Measurements on unstrained Mn3Si (D0_3, Fm-3m) find an ordered moment of 0.19 μB (for Mn, 4.2 K, B/D sites). With r2SCAN+SOC, we obtain for Mn₃Si (space group Pm3̄n) (at the lattice parameters of Mo₃Si) a near-Fermi-level density of states (DOS, window half-width ≈ 0.2 eV) of 0.659 states/eV per atom, a maximum local spin moment of 3.660 μ_B and a maximum absolute m_orb over all atomic sites of 0.002 μ_B.